carbon (Fd3̄m), S_C–N_C complex, charge 0, spin 1/2, about Cs symmetry, nucleus: C with 4 C at 1.53 to 1.58 Å, 2.95 Å from the atom with the most spin, mean of 2 alike by HSE06 hybrid DFT (remark: this charge is never the stable one) => isotropic ¹³C hyperfine coupling a 49.6 MHz, axial ¹³C hyperfine coupling b (A∥ = a + 2b) 0.87 MHz, net spin on the atom (in its Voronoi cell) 0.012 electrons, net s spin on the atom (in its PAW sphere) 0.006 electrons, net p spin on the atom (in its PAW sphere) 0.003 electrons
4H-silicon carbide, Si_C–Cl_C complex, 4H polytype, charge +2, spin 1/2, on the hexagonal site of C and the quasi-cubic site of C, about Cs symmetry, nucleus: C with 4 Si at 1.87 to 1.90 Å, 4.37 Å from the atom with the most spin, mean of 2 alike by HSE06 hybrid DFT => isotropic ¹³C hyperfine coupling a 21.1 MHz, axial ¹³C hyperfine coupling b (A∥ = a + 2b) 1.20 MHz, net spin on the atom (in its Voronoi cell) 0.013 electrons, net s spin on the atom (in its PAW sphere) 0.003 electrons, net p spin on the atom (in its PAW sphere) 0.006 electrons